Computed values

## wurtzite GaN [P63mc], B on Ga's site next to Mn on Ga's site, charge -1, spin 5/2, about C1 symmetry, nucleus: Ga with 4 N at 1.91 to 1.96 Å, 3.2 Å from the atom with the most spin
r²SCAN on HSE06 geometries results
CQ(⁶⁹Ga): -8.75 MHz
Voronoi spin population of the atom: 0.007 electrons

## MoSi2 [I4/mmm], free-standing 2.27 nm thick (110) film, 10 atomic layers
PBEsol on rescaled r²SCAN geometries results
density of states at the Fermi level: 0.290 states/(eV atom)

## diamond(111), with one H on each top C atom, after adsorbing 9.1 O per nm², reaction O(g) → O(surface), 0.88 nm² cell
rev-vdW-DF2//r²SCAN+rVV10 results
remark: r2SCAN+rVV10 missed its lab check on metals
integral reaction energy at this coverage, averaged from zero coverage: -4.90 eV

## 2H-AlN, platinum substituting for aluminum (Pt(Al)), charge 0, spin 3/2, about C3v symmetry, nucleus: Al with 4 N at 1.87 to 1.89 Å, 3.1 Å from the atom with the most spin, mean of 3 alike
r²SCAN on HSE06 geometries results
remark: the isotropic part lacks core polarization
a_iso(²⁷Al): 0.91 MHz
²⁷Al anisotropic hyperfine constant b (A∥ = a + 2b): 0.49 MHz

## Mo(110) with no preadsorbed species, band of the antisymmetric C-H stretch of CH3 bonded to Ga (2 modes per cell) at the reacting site after the step GaMe3 → GaMe2* + Me*, 1.1 nm² supercell
DFT-PBEsol results
remark: the product may have lower forms
mean bond length ⟨r⟩ of the stretching bonds: 1.101 Å

## monoclinic ZrO2 [P21/c, #14], tantalum substituting for zirconium adjacent to lanthanum substituting for zirconium (Ta(Zr)–La(Zr)), lowest-energy structure taken separately for each charge
DD-r²SCAN results
remark: not checked against measurements
V_rel (q = 0): 8.7 Å³
slope of the defect formation energy versus biaxial strain in the (001) plane (tensile positive) for charge state 0: -164 meV/%
strain derivative of the defect formation energy under uniaxial tension along [100], charge state 0: -51 meV/%

## SiH2F2* → SiH2F* + F* on the Si-terminated Mo5Si3(110) surface
optB88-vdW//rev-vdW-DF2 results
remark: not checked against measurements
reaction energy for separately adsorbed reactants and products: -0.06 eV

## diamond-cubic Ge, substitutional copper (Cu(Ge)), at the measured lattice, charge 0, spin 1/2, about Cs symmetry, nucleus: Ge with 1 Cu at 2.30 Å and 3 Ge at 2.45 Å, 2.3 Å from the atom with the most spin
DFT-HSE06 results
remark: probably depends on the cell's size; sensitive to the k-mesh; rough, as it's sensitive to the k-mesh; the isotropic part lacks core polarization
⁷³Ge hyperfine principal value A1 (ordered by increasing magnitude): 4.70 MHz
⁷³Ge A-tensor principal component (second largest in magnitude): 4.82 MHz
principal component of A(⁷³Ge) with the largest absolute value: 5.44 MHz

## hydroxylated hexagonal La2O3(0001), with 10.0 OH per nm², C atom (in C9H24N3Zr; bonded to 3 H and C; one of 3 alike) of the adsorbed product of the step O-H* + Zr(NEtMe)4 → O-Zr(NEtMe)3* + HNEtMe, coverage 0.83 per nm²
r²SCAN ΔSCF on r²SCAN+rVV10 geometries results
remark: not checked against measurements; one of several forms of this termination; the surface is metastable, as it has a lower form; the product may have lower forms
initial-state part of the C 1s shift (relative to C bonded to 3 H and C in gaseous Zr(NEtMe)4): -0.42 eV

## MoPt2-type WPt2
LAK results
remark: not checked against measurements
SF, summed over both spins: 33.9 Å⁻²
average carrier speed at the Fermi level: 6.87 ×10⁵ m/s
density of states at the Fermi level: 0.545 states/(eV atom)

## gaseous Mo((CH3)3CN)2(N(CH3)2)(HCOO)
ωB97X-D3(BJ) results
electric dipole magnitude: 2.83 D

## HF-mediated In–O bond scission in the In2O3 model cluster In(OH)2(H2O)-OIn(OH)2(H2O) in water, with 3 extra explicit water molecules and 1 M etchant, route where the new group first attaches to the metal
r²SCAN-D4/SMD//B3LYP-D4 results
remark: this method missed its lab check; the change with temperature is unreliable; the metal has fewer neighbors than in many solids, so may react far more easily than its film; the metal may hold too few waters; ωB97M-V's barriers on metals are below measured ones; forms with a further bridge, which can be much lower, were left out
lg(k/s⁻¹) per bond from Eyring theory at 80 °C and c(etchant) = 1 mol/L: 7.7

## Zn atom at a Σ9 [1-10] asymmetric tilt boundary with (111)/(-1-15) boundary planes in fcc Cu, 1 solute atom per 1.00 nm²
DFT-r2SCAN results
remark: not checked against measurements
E_seg^FS (substitutional site in bulk Cu → as-cleaved surface site, negative = bound): -0.24 eV

## the reactant complex of the gas-phase protolysis Ga(C2H5)2(NH2) + NH3 → Ga(C2H5)(NH2)2 + C2H6, singlet
ωB97X-D3(BJ) results
entropy change from the isolated reactants at 298 K and 1 bar: -127.9 J/(mol K)
net Hirshfeld charge on the first reactant moiety: -0.24 e

## Pca2₁ HfO2 with 6.25% Y on cation sites, compensated by vacancies on 1.56% of O sites, ε = -3% (biaxial), (001) film, Hf30Y2O63 SQS supercell, uniform P reversal, spacer and polar layers trading places
r²SCAN+rVV10 results
remark: not checked against measurements
activation barrier for ferroelectric switching: 72.6 meV per formula unit
end-point energy difference of the switching path (final minus initial) at fixed dopant arrangement: 25.3 meV per formula unit
Psp (half the switching charge along c): 58.0 μC/cm²

## Al2SiO5 film on the GaN(0001) substrate, Ga atom (bonded to 1 H at 1.78 Å and 4 N at 1.97 to 2.02 Å; bonded to the added H; 4.2 Å into the GaN from the interface at the N face (000-1) of GaN) at interstitial H (charge -1; 4.9 Å into the GaN from the interface at the N face (000-1) of GaN) in a stack
HSE06 ΔSCF results
remark: atoms' shifts narrowly missed their lab check; one small model of the interface
Ga 2p binding energy shift referenced to the average in the interior of defect-free GaN: -0.66 eV

## ligand loss from adsorbed Al(CH3CH(CH2)CH3)3I to adsorbed Al(CH3CH(CH2)CH3)2I plus adsorbed CH3CH(CH2)CH3 on D0₂₃ ZrAl3(110) with Al termination
rev-vdW-DF2 results
remark: this method missed its lab check; an adsorbate has partly split; an earlier saddle may be higher; the saddle is mainly another motion than the bond's breaking
activation barrier relative to the adsorbed reactant: 0.80 eV

## antipolar Pbca-ZrO2 with 12.5% of the host cations replaced by yttrium and 3.12% of the oxygen sites left vacant to compensate, polar-phase (111) in-plane lattice, ε∥ = 0%, this phase in its lowest-energy epitaxial orientation, single quasirandom Zr28Y4O62 supercell
DFT-r2SCAN results
remark: not checked against measurements; a more distorted form of the stress-free polar phase is lower
total energy relative to the ferroelectric orthorhombic (Pca2_1) film: -16.7 meV per formula unit

## amorphous GaZnO_x (Ga/Zn = 1/1), O atom (bonded to 2 Ga and 2 Zn; to 1 Ga and 2 Zn without the defect; 3.63 Å from the defect) at interstitial H (charge -1; as a hydroxyl; nearest metals Zn at 2.4 Å, Zn at 2.4 Å, Zn at 2.5 Å, Zn at 2.6 Å and Ga at 2.7 Å)
DFT-r2SCAN results
remark: not checked against measurements; a learned potential made the glass; metals trap two of the electrons; includes a lasting rearrangement of the glass; without the cell's charged background, about 0.2 eV higher per unit of positive charge; with the core hole its sign may differ
ΔEB(O 1s, initial state) with respect to the pristine-film O average: 0.58 eV
initial-state contribution to the O 1s binding energy shift, referenced to the same atom with no defect present: 0.65 eV

## clean Si(111)-2×2 adatom surface, reaction Si4H10(g) → Si2H5* + Si2H5* (dissociative adsorption; Si2H5 goes to the Si rest atom and Si2H5 to the Si adatom) at an adatom and the nearest rest atom (bare Si and bare Si), surface cell area 1.54 nm²
r²SCAN+rVV10 results
d(Si–Si) in the product, shorter of two new bonds: 2.35 Å
final-state Si–Si bond length for the longer of the two newly formed bonds: 2.35 Å

## Ru adatom on Cl-covered Ru(0001) (θ = 0.25 ML)
r²SCAN+rVV10 results
remark: not checked against measurements; the search for paths was incomplete; a lower route may have been missed; the adatom is metastable, as it's lower once it enters or rearranges the surface; it may sink or react before it hops; the slab's magnetism may be an artefact; the added element's arrangement is assumed
hopping barrier along the easiest diffusion direction: 0.510 eV

## clean RuAl(110), ordered monolayer of the phosphonic acid C6H7O3P (R-PO(OH)2 → RPO3* + H2, R = phenyl), 3.19 × 10¹⁴ molecules/cm², 2 per cell
r²SCAN+rVV10 on rev-vdW-DF2 geometries results
remark: not checked against measurements; r2SCAN+rVV10's magnetism here may be an artefact; the molecules pull a cation off the surface, and may etch it
monolayer formation energy per molecule from the uncoated substrate and the vapor (negative values favorable): -2.90 eV

## the reaction SiH3N(CH3)2* → SiH2N(CH3)2* + H* on Si-terminated CoSi2(111) precovered with 3.4 (EtCp) per nm², 1.49 nm² cell
RPBE//rev-vdW-DF2 results
remark: the layer has a lower arrangement that the search missed; the barrier may be too high, as the path starts above the reactants' lowest state
saddle-point energy with respect to the gaseous reactant: 3.34 eV

## initially bare ZrN(100) with 2.4 N per nm² removed and 2 O put in place of each, reaction N(surface) + 2 H2O(g) → 2 O(surface) + NH3(g) + 1/2 H2(g), surface unit cell of 0.84 nm²
r²SCAN+rVV10 results
remark: not checked against measurements; a rebuilt layer, which a real surface needn't reach
integral reaction energy at this coverage, averaged from zero coverage: -2.13 eV
incremental reaction energy, averaged from 1.2 per nm² up to this coverage: -2.35 eV